We ran G0W0@ωB97X-D3(BJ)//ωB97X-D3(BJ) on gaseous CoCp(CO)(thf) (name: carbonyl(cyclopentadienyl)(tetrahydrofuran)cobalt) (remark: not checked against measurements; a ground state's spin is unsure) and found that its binding energy of occupied level 37 (counted from the highest, with levels of like energy grouped) is 26.2 eV, its binding energy of occupied level 38 (counted from the highest, with levels of like energy grouped) is 32.5 eV and its binding energy of occupied level 39 (counted from the highest, with levels of like energy grouped) is 33.9 eV.